crystal; space group; method; remark; formation energy per atom [eV per atom]
Ti₃MoGa₂; P4/mmm, #123; BLYP+SOC; doubtful: it includes the strain energy of another functional's geometry; -0.30
LiTaOsPb; F4̄3m, #216; RPA@r2SCAN; -; -0.01
LuSbO₄; Cmmm, #65; DFT (LDA); -; -2.67
MgTiPtPd; F4̄3m, #216; PET-OMat-S (machine-learned potential); -; -0.76
Ca₂Pd; I4/mcm, #140; BEEF-vdW; -; -0.53
ZnPt₅; C2/m, #12; DFT (LDA); -; -0.23
ordered In₀.₂₅Ga₀.₆₂₅Al₀.₁₂₅P; P3m1, #156; DFT (LDA); doubtful: it includes the strain energy of another functional's geometry; -0.34
ZnGa₂STe₃; P1, #1; PBEsol+D3(BJ); -; -0.39
CsRbMg2Sb2; P4mm; DFT (LDA); -; -0.69
RhPt₂Al₂; P3̄m1, #164; SevenNet-l3i5 (machine-learned potential); -; -0.92
SnHgS₂; R3̄m, #166; RPA@r2SCAN; -; -0.44
YAuZnAl2; I4mm; r2SCAN+SOC; -; -0.67